Simulation summary

## trigonal KHf4Al4C7 (space group P-3m1, no. 164)
r²SCAN results
net magnetization: 0.00 μB per atom

## triclinic Sc15Ru20In4Ga (space group P1, no. 1)
r²SCAN results
atomic volume: 16.2 A^3/atom